Simulation summary

Calculations on F at the C position in 4H-SiC (P63mc) (4H polytype, hexagonal (h) C site, charge -1, F relaxed off the site, no free-carrier scattering, 1e20 defects/cm³) with PBEsol (partly with r2SCAN force constants) + T-matrix and Boltzmann transport (remark: the same calculation in r2SCAN missed its lab check on dopants that give free carriers; the defect's scattering is probably a little low; from a small supercell, whose images affect the defect strongly) yield a ⟨τph-def⁻¹⟩ at 2 THz (IFC perturbation only) of 0.97 ns⁻¹, a ⟨τph-def⁻¹⟩ at 3 THz (IFC perturbation only) of 6.5 ns⁻¹, a ⟨τph-def⁻¹⟩ at 4 THz (IFC perturbation only) of 37 ns⁻¹, a ⟨τph-def⁻¹⟩ at 6 THz (IFC perturbation only) of 230 ns⁻¹, a ⟨τph-def⁻¹⟩ at 8 THz (IFC perturbation only) of 170 ns⁻¹ and a ⟨τph-def⁻¹⟩ at 12 THz (IFC perturbation only) of 120 ns⁻¹. Calculations on Na at the Ga position in alpha-Ga2O3 (R-3c) (charge -2, no free-carrier scattering, 1e20 defects/cm³) with PBEsol (partly with r2SCAN force constants) + T-matrix and Boltzmann transport (remark: the same calculation in r2SCAN missed its lab check on dopants that give free carriers; the defect's scattering is probably a little low) yield a ⟨τph-def⁻¹⟩ at 1.5 THz (IFC perturbation only) of 0.87 ns⁻¹, a ⟨τph-def⁻¹⟩ at 2 THz (IFC perturbation only) of 3.1 ns⁻¹, a ⟨τph-def⁻¹⟩ at 3 THz (IFC perturbation only) of 30 ns⁻¹, a ⟨τph-def⁻¹⟩ at 4 THz (IFC perturbation only) of 58 ns⁻¹, a ⟨τph-def⁻¹⟩ at 6 THz (IFC perturbation only) of 74 ns⁻¹ and a ⟨τph-def⁻¹⟩ at 8 THz (IFC perturbation only) of 130 ns⁻¹. Calculations on a substitutional S dopant in Ge (neutral, 1e20 defects/cm³) with HSE06 (partly with r2SCAN force constants) + T-matrix and Boltzmann transport (remark: the same calculation in r2SCAN missed its lab check; rough, as its electronic state depends on the k-points; the force constants are rough) yield a ⟨τph-def⁻¹⟩ at 0.5 THz (IFC perturbation only) of 0.20 ns⁻¹, a ⟨τph-def⁻¹⟩ at 1 THz (IFC perturbation only) of 4.1 ns⁻¹, a ⟨τph-def⁻¹⟩ at 1.5 THz (IFC perturbation only) of 38 ns⁻¹, a ⟨τph-def⁻¹⟩ at 2 THz (IFC perturbation only) of 96 ns⁻¹, a ⟨τph-def⁻¹⟩ at 3 THz (IFC perturbation only) of 45 ns⁻¹ and a ⟨τph-def⁻¹⟩ at 4 THz (IFC perturbation only) of 150 ns⁻¹. With r2SCAN + T-matrix and Boltzmann transport, we obtain for interstitial B in diamond cubic Si (Fd-3m) (charge +1, no free-carrier scattering, 1e20 defects/cm³) (remark: this method missed its lab check on dopants that give free carriers) a ⟨τph-def⁻¹⟩ at 1 THz (IFC perturbation only) of 0.0097 ns⁻¹, a ⟨τph-def⁻¹⟩ at 1.5 THz (IFC perturbation only) of 0.067 ns⁻¹, a ⟨τph-def⁻¹⟩ at 2 THz (IFC perturbation only) of 0.29 ns⁻¹, a ⟨τph-def⁻¹⟩ at 3 THz (IFC perturbation only) of 4.0 ns⁻¹, a ⟨τph-def⁻¹⟩ at 4 THz (IFC perturbation only) of 42 ns⁻¹ and a ⟨τph-def⁻¹⟩ at 6 THz (IFC perturbation only) of 140 ns⁻¹. Calculations on Zn on Sn's site in rutile SnO2 (P42/mnm) (charge -2, no free-carrier scattering, 1e20 defects/cm³) with r2SCAN + T-matrix and Boltzmann transport (remark: this method missed its lab check on dopants that give free carriers; the defect's scattering is probably a little low; the change in the bonds probably reaches beyond the atoms calculated) yield a ⟨τph-def⁻¹⟩ at 1.5 THz (IFC perturbation only) of 0.74 ns⁻¹, a ⟨τph-def⁻¹⟩ at 2 THz (IFC perturbation only) of 3.3 ns⁻¹, a ⟨τph-def⁻¹⟩ at 3 THz (IFC perturbation only) of 60 ns⁻¹, a ⟨τph-def⁻¹⟩ at 4 THz (IFC perturbation only) of 71 ns⁻¹, a ⟨τph-def⁻¹⟩ at 6 THz (IFC perturbation only) of 88 ns⁻¹ and a ⟨τph-def⁻¹⟩ at 8 THz (IFC perturbation only) of 82 ns⁻¹. Calculations on Si on In's site in bixbyite In2O3 (Ia-3) (S6-symmetric In site, charge +1, no free-carrier scattering, 1e20 defects/cm³) with PBEsol (partly with r2SCAN force constants) + T-matrix and Boltzmann transport (remark: the same calculation in r2SCAN missed its lab check on dopants that give free carriers; the defect's scattering is probably a little low) yield a ⟨τph-def⁻¹⟩ at 0.5 THz (IFC perturbation only) of 0.0085 ns⁻¹, a ⟨τph-def⁻¹⟩ at 1 THz (IFC perturbation only) of 0.13 ns⁻¹, a ⟨τph-def⁻¹⟩ at 1.5 THz (IFC perturbation only) of 0.74 ns⁻¹, a ⟨τph-def⁻¹⟩ at 2 THz (IFC perturbation only) of 3.0 ns⁻¹, a ⟨τph-def⁻¹⟩ at 3 THz (IFC perturbation only) of 27 ns⁻¹ and a ⟨τph-def⁻¹⟩ at 4 THz (IFC perturbation only) of 44 ns⁻¹. With r2SCAN + T-matrix and Boltzmann transport, we obtain for P in an interstitial position in c-BN (charge +3, no free-carrier scattering, 1e20 defects/cm³) (remark: this method missed its lab check on dopants that give free carriers; the defect's scattering is probably a little low) a ⟨τph-def⁻¹⟩ at 3 THz (IFC perturbation only) of 0.84 ns⁻¹, a ⟨τph-def⁻¹⟩ at 4 THz (IFC perturbation only) of 3.0 ns⁻¹, a ⟨τph-def⁻¹⟩ at 6 THz (IFC perturbation only) of 22 ns⁻¹, a ⟨τph-def⁻¹⟩ at 8 THz (IFC perturbation only) of 130 ns⁻¹, a ⟨τph-def⁻¹⟩ at 12 THz (IFC perturbation only) of 240 ns⁻¹ and a ⟨τph-def⁻¹⟩ at 16 THz (IFC perturbation only) of 150 ns⁻¹. With PBEsol (partly with r2SCAN force constants) + T-matrix and Boltzmann transport, we obtain for Zr at the Ge position in zinc-blende GeSi (ordered model, neutral, Zr relaxed off the site, 1e20 defects/cm³) (remark: the same calculation in r2SCAN missed its lab check; from a small supercell, whose images affect the defect strongly; the real, disordered material conducts heat much less well) a ⟨τph-def⁻¹⟩ at 0.5 THz (IFC perturbation only) of 0.056 ns⁻¹, a ⟨τph-def⁻¹⟩ at 1 THz (IFC perturbation only) of 1.0 ns⁻¹, a ⟨τph-def⁻¹⟩ at 1.5 THz (IFC perturbation only) of 7.1 ns⁻¹, a ⟨τph-def⁻¹⟩ at 2 THz (IFC perturbation only) of 78 ns⁻¹, a ⟨τph-def⁻¹⟩ at 3 THz (IFC perturbation only) of 86 ns⁻¹ and a ⟨τph-def⁻¹⟩ at 4 THz (IFC perturbation only) of 72 ns⁻¹.